DFT results

RPBE ΔSCF on r²SCAN+rVV10 geometries gives a Cr atom (bonded to 6 C, and to 2 Al of the surface) of intact adsorbed Cr(CO)6 on bare RuAl (110) substrate (surface coverage 1.00 nm⁻²) (remark: its lab check passed, but had no case like this; its calibration, in a metal, may not carry over; at best metastable, as a reacted form is lower; less sure for a transition metal in a compound) a binding energy of the Cr 2p3/2 photoemission line (zero at the Fermi level, calibrated using one measured line) of 574.04 eV. PBEsol ΔSCF on r²SCAN+rVV10 geometries gives a Cr atom (in C4CrO4; bonded to 4 C, and to 3 Ru of the surface) of reacted Cr(CO)6 (split into C4CrO4 (on Ru) and 2 × CO (on Ru)) on pristine Ru(0001) (surface coverage 0.99 nm⁻²) (remark: its lab check passed, but had no case like this; its calibration, in a metal, may not carry over; other products may be lower; less sure for a transition metal in a compound) a binding energy of the Cr 2p3/2 photoemission line (zero at the Fermi level, calibrated using one measured line) of 573.71 eV.